Within HSE06-D3//r²SCAN+rVV10, SiMeCl3 adsorbed on α-cristobalite SiO2(101) with 4.9 single silanols per nm² (adsorbed without dissociation, 0.61/nm²) (remark: the same calculation in r2SCAN+rVV10 missed its lab check) is found to have an adsorption energy, negative when adsorption is favourable of -0.57 eV.
Within rev-vdW-DF2, SiH3Br adsorbed on Si-terminated TaSi2(10-12) (remark: this method missed its lab check) is found to have a surface binding energy of the adsorbate, E_b (negative if bound) of -0.36 eV and an E_form (ref. SiH₄(g), HBr(g), H₂(g)) of -1.09 eV.
SiHBr3 adsorbed on Si-terminated hexagonal MoSi2(10-11) was studied in rev-vdW-DF2 (remark: this method missed its lab check), where its surface binding energy of the adsorbate, E_b (negative if bound) equals -0.51 eV and its E_form (ref. HBr(g), SiH₄(g), H₂(g)) equals -2.81 eV.
H₂S adsorption on SH- and H-covered Ge(100)-2×1, one SH and one H per dimer, all SH on the same side of the row (adsorbed without dissociation, 0.78/nm²) was studied in HSE06-D3//r²SCAN+rVV10 (remark: not checked against measurements), where its adsorption energy, negative when adsorption is favourable equals -0.34 eV.